DFT results

- CdRb₂P₂O₇ [P2₁/c]: r2SCAN meta-GGA hole mass (normal to the bc plane) 5.9 m_e
- SrGaO₄B [Pbam]: r2SCAN meta-GGA hole mass (along b) 3.3 m_e, hole mass (along c) 4.5 m_e, hole mass (along a) 11 m_e
- La₄O₄BrCl₃ [P4mm]: r2SCAN meta-GGA hole mass (in the ab plane) 1.9 m_e, hole mass (along c) 6.0 m_e
- C₁₂H₈N₂O₅ [C2/c]: r2SCAN+rVV10 hole mass (normal to the ab plane) 1.2 m_e, hole mass (along a) 11 m_e, hole mass (along b) 14 m_e
- ScInVCl₆ (scandium indium vanadium chloride) [P-31c]: r2SCAN+U+rVV10 hole mass (in the ab plane) 12 m_e, hole mass (along c) 40 m_e
- Cu₇V₆O₁₉ (copper vanadium oxide) [P-1]: r2SCAN+U hole mass (at 6° from [111]) 5.2 m_e, hole mass (at 25° from [01−1]) 14 m_e, hole mass (at 21° from a) 15 m_e
- CsLi2OsCl8 [P-1]: r2SCAN+rVV10 hole mass (at 2° from b) 5.6 m_e, hole mass (at 20° from [10−1]) 47 m_e
- SrSnSe₂ (strontium tin selenide) [Cm]: r2SCAN+rVV10 hole mass (along b) 0.11 m_e, hole mass (at 18° from the normal to the ab plane) 0.17 m_e, hole mass (at 18° from a) 0.21 m_e
- TlBiTe₂ (thallium bismuth telluride) [R-3m]: r2SCAN+rVV10 hole mass (in the ab plane) 0.15 m_e, hole mass (along c) 0.24 m_e
- RbVCl₆ (rubidium vanadium chloride) [C2/m]: r2SCAN+rVV10 hole mass (along b) 1.1 m_e, hole mass (at 4° from the normal to the ab plane) 3.0 m_e, hole mass (at 4° from a) 6.3 m_e
- Tl₃OsF₈ (thallium osmium fluoride) [P6₃mc]: r2SCAN meta-GGA hole mass (in the ab plane) 7.6 m_e, hole mass (along c) 1.7 m_e
- BaGeIrO₆ [P312]: r2SCAN meta-GGA hole mass (in the ab plane) 6.7 m_e, hole mass (along c) 23 m_e
- C20H28N2O4 [P-1]: r2SCAN+rVV10 hole mass (at 3° from b) 1.7 m_e, hole mass (at 3° from the normal to the bc plane) 5.2 m_e, hole mass (normal to the ab plane) 41 m_e
- BaSiO3 [C2/c]: r2SCAN meta-GGA hole mass (at 9° from [101]) 13 m_e, hole mass (along b) 44 m_e, hole mass (at 28° from a) 46 m_e
- PdCs₂BrCl₅ [I4mm]: r2SCAN+rVV10 hole mass (in the ab plane) 2.6 m_e, hole mass (along c) 1.4 m_e
- Y(NO3)3 [P21/c]: r2SCAN+rVV10 hole mass (along c) 8.2 m_e, hole mass (along b) 14 m_e, hole mass (normal to the bc plane) 34 m_e